Calculated properties

crystal & space group & system & theory & mean atomic volume [Å³/atom] \\
\hline
Al2GaN3 & Imm2 & at 3 gigapascals & DFT-PBEsol & 11 \\
NaBaBiWO6 & F-43m & - & vdW-DF2 & 16 \\
cubic AlP & - & - & DFT-PBEsol & 20 \\
Y3AlN & Pm-3m & - & DFT (LDA) & 21 \\